We ran HSE06 on Mg2HgCdS4 (space group I-42m) and found that its magnetic moment per atom is 0.00 μB per atom.

When the Dy2Ir2Zn(101) surface (space group Immm) is calculated with r2SCAN, the E_surf is 1.50 J/m2.

We ran r2SCAN+rVV10 on MgCd3Se4 (space group I-42m) and found that its magnetic moment per atom is 0.00 μB per atom.

When the ScAl2B6(0001) surface (space group P6/mmm) is calculated with the study of adsorption in BEEF-vdW (on RPBE's structures), the BEEF-vdW ensemble uncertainty in the O adsorption energy is 0.28 eV.

We ran r2SCAN on Sc3AgS (space group Pnma) and found that its bulk elastic modulus is 82 GPa.

We ran r2SCAN on neutral V_O in monticellite (calcium magnesium orthosilicate) (space group Pnma) (O-rich conditions) and found that its energy of formation is 6.24 eV.

When the HfMoP(30-31) surface (space group P-62m) is calculated with r2SCAN, the E_surf is 2.55 J/m2.

We ran r2SCAN on GdInO3 (space group P63/mmc) (face: (1 0 10)) and found that its Wulff-averaged surface energy is 1.31 J/m2, its flatness of the equilibrium crystal shape is 1, its elongation of the equilibrium crystal habit is 1.34 and its energy of formation for a particle 5 nanometres in size is -2.622 eV/atom.

When In2Ga4O9 (space group C2/m) is calculated with HSE06, the computed minimum direct band gap is 3.62 eV and the computed fundamental gap including spin–orbit effects is 3.62 eV.

When Y8Ni8RuBi7 (space group F-43m) is calculated with r2SCAN, the bulk elastic modulus is 87 GPa.

We ran r2SCAN+rVV10 on MgZr3Os2 (space group P4/mmm) and found that its bulk elastic modulus is 140 GPa.

We ran r2SCAN on Ho5TeS4 (space group R-3m) and found that its bulk elastic modulus is 97 GPa.